Within LDA, a two-dimensional (2D) nanosheet of germanium(II) selenide is found to have a hole conductivity effective mass (directional harmonic mean) of 0.280 m_e.

Within LDA, KGaGeO4 in P63 (remark: doubtful) is found to have a hole conductivity effective mass (directional harmonic mean) of 2.318 m_e.

ordered Ge₀.₂Si₀.₈C in R3m (keeping the SnSi₄C₅ lattice) was studied in PBE, where its hole conductivity effective mass (directional harmonic mean) equals 0.552 m_e.

Within PBE, indium orthoarsenate in Cmcm is found to have a hole conductivity effective mass (directional harmonic mean) of 1.642 m_e, a VRH shear modulus G of 35.56 GPa, an E_Hill of 91.98 GPa, a Voigt-Reuss-Hill Poisson ratio ν_VRH of 0.293 and a v_L (polycrystal) of 4.889 km/s.

Within r2SCAN, LuInSi2O7 in C2 is found to have a hole conductivity effective mass (directional harmonic mean) of 2.886 m_e.

Pb2TiHfO6 in P4/mmm was studied in LDA, where its hole conductivity effective mass (directional harmonic mean) equals 0.414 m_e.

Within PBEsol, a two-dimensional (2D) nanosheet of ordered W₀.₅Mo₀.₅S₂ (uniaxial strain of -0.75% parallel to the shortest primitive vector) is found to have a hole conductivity effective mass (directional harmonic mean) of 0.495 m_e, an E_strain of 0.822 meV per atom and a uniaxial stress as force per unit width (positive for tension) of -1.091 N/m.

Within PBE, Mg₃Cd₂S₄Te in R3m is found to have a hole conductivity effective mass (directional harmonic mean) of 0.310 m_e.

Within mBJ, Cs3KAg2Bi2 in Pm (remark: doubtful) is found to have a hole conductivity effective mass (directional harmonic mean) of 2.460 m_e.

Within PBE, Pb2InNbO6 in Amm2 (+2% biaxial strain in the (100) plane) is found to have a hole conductivity effective mass (directional harmonic mean) of 0.801 m_e, an E_strain of 2.890 meV per atom and a mean in-plane stress σ_∥ (positive = tensile) of 1.629 GPa.

Within PBE, ZnCdMg₂O₄ in R3̄m (remark: doubtful) is found to have a hole conductivity effective mass (directional harmonic mean) of 1.107 m_e.

Ta2O5 in Pbam (+2.4% biaxial strain in the (010) plane) was studied in PBE (remark: doubtful), where its hole conductivity effective mass (directional harmonic mean) equals 4.983 m_e.

Within LDA, Ga₄TeSe₂S in Cm (+2.4% (001) biaxial strain, out-of-plane dimension fixed) (remark: doubtful: the gap is so narrow that the bands may be inverted) is found to have a hole conductivity effective mass (directional harmonic mean) of 0.280 m_e.

Within r2SCAN, ordered Ge₁.₅Si₁.₅N₄ in Pm (+0.75% isotropic strain within the (001) plane) is found to have a hole conductivity effective mass (directional harmonic mean) of 1.221 m_e, an E_strain of 1.504 meV per atom and a mean in-plane stress σ_∥ (positive = tensile) of 3.099 GPa.

Within TPSS, ordered W₀.₅Mo₀.₅O₃ in P4/n (+0.5% isotropic strain within the (001) plane) is found to have a hole conductivity effective mass (directional harmonic mean) of 2.102 m_e, an E_strain of -0.073 meV per atom and a mean in-plane stress σ_∥ (positive = tensile) of 0.384 GPa.

Within PBE+rVV10L, MgNaKF₄ in I4mm (-3.6% isotropic strain within the (001) plane) (remark: doubtful) is found to have a hole conductivity effective mass (directional harmonic mean) of 3.760 m_e.

Within PBE, trizirconium tetranitride in I4̄3d (remark: doubtful) is found to have a hole conductivity effective mass (directional harmonic mean) of 1.268 m_e.

Ti₂HfPb₃O₉ in Cmmm was studied in PBE (remark: doubtful), where its hole conductivity effective mass (directional harmonic mean) equals 0.450 m_e.

Li4NCl in R-3m (-2% biaxial strain in the (0001) plane) was studied in PBE (remark: doubtful), where its hole conductivity effective mass (directional harmonic mean) equals 0.985 m_e.

potassium hexafluoroplatinate in P3̄m1 was studied in optB88-vdW (remark: doubtful), where its hole conductivity effective mass (directional harmonic mean) equals 5.138 m_e.

Within r2SCAN+rVV10, ordered GeS₀.₂₅Se₀.₇₅ in Cm is found to have a hole conductivity effective mass (directional harmonic mean) of 1.181 m_e and a ΔE vs. Pm order of -0.527 meV per atom.

Within PBE, ordered Sn₀.₂Si₀.₈C in R3m is found to have a hole conductivity effective mass (directional harmonic mean) of 0.612 m_e, a VRH shear modulus G of 155.7 GPa, an E_Hill of 364.8 GPa, a second-order elastic constant C11 of 412.9 GPa and a second-order elastic constant C12 of 88.26 GPa.

Within PBE, BaSr2Ti3O9 in P-3m1 (-2% biaxial strain in the (0001) plane) is found to have a hole conductivity effective mass (directional harmonic mean) of 1.153 m_e, an E_strain of 12.05 meV per atom and a mean in-plane stress σ_∥ (positive = tensile) of -7.653 GPa.

yttrium hafnate pyrochlore ([110] axis strained by +1%, remaining dimensions unchanged) was studied in PBE (remark: doubtful: the differences between the cells may be largely numerical noise or rounding), where its hole conductivity effective mass (directional harmonic mean) equals 0.774 m_e.

Cu₂Li₂NCl in Immm (+1.5% isotropic strain within the (010) plane) was studied in PBE (remark: doubtful), where its hole conductivity effective mass (directional harmonic mean) equals 1.373 m_e.

Within PBEsol, BVO₄ in I4̄ (uniaxial strain ∥ [110]: +0.8%) is found to have a hole conductivity effective mass (directional harmonic mean) of 2.152 m_e, an E_strain of -0.034 meV per atom and a uniaxial tensile stress (negative in compression) of 0.335 GPa.

Mo₄Se₄TeS₃ in Cm was studied in LDA, where its hole conductivity effective mass (directional harmonic mean) equals 0.982 m_e.

TiCaO₂Se in Pmm2 was studied in PBEsol+U (remark: doubtful), where its hole conductivity effective mass (directional harmonic mean) equals 1.570 m_e.

HfAl₂BaO₆ in P4/mmm was studied in PBE, where its hole conductivity effective mass (directional harmonic mean) equals 2.063 m_e.

NbTaLi₂O₆ in P4/mmm was studied in PBE, where its hole conductivity effective mass (directional harmonic mean) equals 1.689 m_e.

SnMgO₂ in P4mm (P = 6 GPa) was studied in PBE+D3(BJ), where its hole conductivity effective mass (directional harmonic mean) equals 0.799 m_e.

silver monobromide in Fm3̄m (keeping the AgCl lattice) was studied in WC, where its hole conductivity effective mass (directional harmonic mean) equals 0.468 m_e. When unstrained AgBr (Fm-3m) is measured, the hole mass is 1.71 m_e (single crystal, polaron mass; one of two values from band anisotropy, cyclotron resonance).